{"compound": "Ga₂InHg₃Te₃I₃", "space_group": "P31m, #157", "method": "optB86b-vdW", "direction-averaged hole mass mh (harmonic mean) [m_0]": 0.299}
{"compound": "PdY₂Ge(010) surface", "space_group": "Amm2, #38", "system": "7.7 Å film", "method": "r2SCAN", "nearest-neighbor distance averaged over all atoms [Å]": 2.780, "slab thickness between the outermost nuclei [Å]": 5.857, "min. internuclear distance [Å]": 2.523}
{"compound": "Na2PtSe2", "space_group": "Cmc21", "method": "HSE06", "calculated minimum direct band gap [eV]": 2.429}
{"compound": "RhNiKCl₆", "space_group": "P312, #149", "system": "neutral native Ni interstitial (Niᵢ), 27-atom cell", "method": "WC", "cell spin magnetic moment [Bohr magnetons]": 6, "maximum atom-resolved spin moment [Bohr magnetons]": 1.370}
{"compound": "MoBaO₃", "space_group": "P6₃/mmc, #194", "method": "HISS", "density of states within about 0.4 eV of the Fermi energy [states/eV per atom]": 0.318}
{"compound": "Ge4Si", "space_group": "I41/amd", "method": "r2SCAN", "atomic volume [Å³/atom]": 22}
{"compound": "HfSb₂(101) surface", "space_group": "I4/mcm, #140", "system": "11.3 Å film", "method": "optPBE-vdW", "density of states within about 0.2 eV of the Fermi energy [states/eV per atom]": 0.430}
{"compound": "RuSr₂BaO₅", "space_group": "Imm2, #44", "method": "SevenNet-0 (machine-learned potential)", "ω_max(Γ) of the simulation cell [cm-1]": 568.4, "excess enthalpy over a mechanical mixture of Immm Ba₃RuO₅ and Immm Sr₃RuO₅ [meV atom⁻¹]": 42.55}
{"compound": "Fe₆ZrGe₆(101̄1) surface", "space_group": "P6/mmm, #191", "system": "3.8 Å film", "method": "r2SCAN", "remark": "not the ground state; doubtful", "work function [eV]": 4.8}
{"compound": "IrRb₄O₄", "space_group": "C2/m, #12", "method": "r2SCAN", "maximum atom-resolved spin moment [Bohr magnetons]": 1.360}
{"compound": "AlRhIrMg", "space_group": "F4̄3m, #216", "system": "neutral Al on the Ir site (Al_Ir), 32-atom cell, from the pure elements", "method": "rev-vdW-DF2", "remark": "doubtful: it includes the strain energy of another functional's geometry", "formation enthalpy [eV]": 0.7}
{"compound": "In3GaPAs3", "space_group": "Cm", "system": "(010) surface, 6.3 Å film", "method": "HSE06", "nearest-neighbor distance averaged over all atoms [Å]": 2.508, "slab thickness between the outermost nuclei [Å]": 4.851, "min. internuclear distance [Å]": 2.330}
{"compound": "Sc5SeS5", "space_group": "C2/m", "method": "r2SCAN+SOC", "density of states within about 0.4 eV of the Fermi energy [states/eV per atom]": 0.378}
{"compound": "AlGaIn₄N₆", "space_group": "R3, #146", "system": "C at the N position (C_N) (next to 4 In), 1 in 12", "method": "PBEsol", "remark": "doubtful", "cell spin magnetic moment [Bohr magnetons]": 0.151, "maximum atom-resolved spin moment [Bohr magnetons]": 0.052}
{"compound": "Sn₂CaS₅(010) surface", "space_group": "P1̄, #2", "system": "12.8 Å film", "method": "r2SCAN", "E_surf [J m⁻²]": 0.5}
{"compound": "BiSc₂NaO₆", "space_group": "R3, #146", "system": "neutral O vacancy (V_O) (4-fold site), 40-atom cell", "method": "optPBE-vdW", "remark": "doubtful", "calculated widest DOS gap near the Fermi level EF [eV]": 1.167}
{"compound": "AlNiNO(101) surface", "space_group": "P4/nmm, #129", "system": "6.3 Å film", "method": "HSE06", "remark": "doubtful", "calculated minimum direct band gap [eV]": 1.374}
{"compound": "Ag₃Pd₁₃", "space_group": "Amm2, #38", "method": "PBEsol", "density of states within about 0.4 eV of the Fermi energy [states/eV per atom]": 1.397}
{"compound": "MnCoCuNi", "space_group": "Pmmm", "method": "TM", "density of states within about 0.4 eV of the Fermi energy [states/eV per atom]": 0.832, "electron spin polarization in an energy window around EF [%]": -17.43, "maximum atom-resolved spin moment [Bohr magnetons]": 3.257}
{"compound": "Sb₄Te₃", "space_group": "R3̄m, #166", "system": "Ca at the Sb position (Ca_Sb) (6-fold site), 1 in 16", "method": "r2SCAN+SOC", "substitutional energy [eV]": -3.3}
{"compound": "NaBaGaF6", "space_group": "P312", "system": "neutral Cu interstitial, 27-atom cell", "method": "HLE17", "cell spin magnetic moment [Bohr magnetons]": 0.992, "maximum atom-resolved spin moment [Bohr magnetons]": 0.322}
{"compound": "Ti2Co2Al", "space_group": "P4/mbm", "system": "(100) surface, 10.1 Å film", "method": "LDA", "remark": "doubtful: it includes the strain energy of another functional's geometry", "E_surf [J m⁻²]": 2.5}
{"compound": "Sn₂LaBa₃O₉", "space_group": "P3̄m1, #164", "system": "neutral La on the Ba site (La_Ba) (site 2 of 2), 30-atom cell, from the pure elements", "method": "PBEsol", "formation enthalpy [eV]": -2.2}
{"compound": "Ga2GeO5", "space_group": "Pnnm", "system": "Fe substituting for Ge, 1 in 4", "method": "r2SCAN", "lattice parameter a [Å]": 8.088, "lattice parameter b [Å]": 8.299, "unit-cell parameter c [Å]": 5.871, "average nearest-neighbor distance at the 4-coordinate dopant site [Å]": 1.783, "relative variation of the volume per atom [%]": 0.249}
{"compound": "β′-Mg₉Si₅", "system": "Zr at the Mg position (Zr_Mg) (11-fold site), 1 in 18", "method": "r2SCAN", "density of states within about 0.4 eV of the Fermi energy [states/eV per atom]": 0.237}
{"compound": "Mo₃W₂S₂Se₈", "system": "free-standing 2D crystal", "method": "HSE06", "calculated widest DOS gap near the Fermi level EF [eV]": 2.008, "calculated HOMO-LUMO gap [eV]": 2.008}
{"compound": "VCrTlI₆(112̄0) surface", "space_group": "P312, #149", "system": "10.6 Å film", "method": "PBEsol", "maximum atom-resolved spin moment [Bohr magnetons]": 3.421}
{"compound": "Ga₂ZnY₃(101̄0) surface", "space_group": "P3̄m1, #164", "system": "12.9 Å film", "method": "r2SCAN", "density of states within about 0.2 eV of the Fermi energy [states/eV per atom]": 0.656}
{"compound": "WNb₂S₄Se₂", "system": "free-standing 2D crystal", "method": "PBEsol", "remark": "doubtful", "work function [eV]": 5.9}
{"compound": "LiNbO3-type TaLiO₃", "system": "Ni at the Ta position (Ni_Ta), 1 in 8", "method": "PBEsol", "cell spin magnetic moment [Bohr magnetons]": 1, "maximum atom-resolved spin moment [Bohr magnetons]": 0.274}
{"compound": "Al₂AgLiS₄", "space_group": "I4̄, #82", "system": "neutral Al vacancy (V_Al) (site 2 of 2), 32-atom cell, from the pure elements", "method": "PBEsol", "formation enthalpy [eV]": 6.2}
{"compound": "Cd₂Dy(112̄0) surface", "space_group": "P6/mmm, #191", "system": "4.9 Å film", "method": "r2SCAN", "work function [eV]": 3.6}